[DFT (LDA)] tetragonal (P42/nmc) Hf0.5Zr0.5O2 with La on 12.5% of the cation sites and compensating vacancies on 3.12% of the O sites, clamped to the polar phase's (111) plane at 0% biaxial strain, in its own lowest orientation, one quasi-random Hf14Zr14La4O62 cell (remark: not checked against measurements; the tetragonal cell is distorted, and is tetragonal only on average): pseudocubic lattice parameter, shortest axis = 5.102 angstrom, length of the middle pseudocubic axis = 5.127 angstrom, longest pseudocubic axis = 5.128 angstrom